Calculated properties

r2SCAN meta-GGA gives gold at the palladium position in PdS2 (space group Pbca) (25% Au substitution) an average DOS within approximately ±0.4 eV of the Fermi level of 0.354 states/eV per atom.
DFT (PBE) predicts that manganese at the iron position in Fe2B (space group I4/mcm) (25% Mn substitution) has an average DOS within approximately ±0.4 eV of the Fermi level of 0.940 states/eV per atom, a spin polarisation in the vicinity of the Fermi level of 8.05 %, a net spin magnetization integrated over the cell of 5.531 μB and a largest local magnetic moment (spin contribution) of 1.687 μB.